First-principles data

Ga3Fe2Mn4 (P-3m1, No. 164) / r2SCAN meta-GGA (remark: 48% if the elements aren't told apart) / surface area fraction of the dominant form on the equilibrium crystal shape: 32 %
Pd10Ba2H (Cmm2, No. 35) / RPBE (remark: −1.27 eV and −0.64 eV on other faces) / DFT-RPBE ΔΔE_ads(H − O): -0.62 eV
Ba3Fe2O6 (R-3c) / r2SCAN+U / net magnetic moment μ: 0.00 Bohr magnetons per atom
AlZn2CuS4 (I-42m, No. 121) / r2SCAN+rVV10 / incompressibility: 86 GPa